- OH/H-terminated Si(100)-(2×1) (one of each per dimer, all OH on the same side of the dimer row), surface O atom (bonded to H and Si, and to Al of the adsorbate; donating an H bond to O; level with the adsorbate-free surface's top heavy atom) beside intact adsorbed AlEt3, coverage 0.85 × 10¹⁴ cm⁻²: PBEsol ΔSCF on r²SCAN+rVV10 geometries (remark: its lab check passed, but had no case like this) binding energy E_b of the oxygen 1s level with respect to the vacuum level of the surface without adsorbates (calibrated to one measured line) 537.27 eV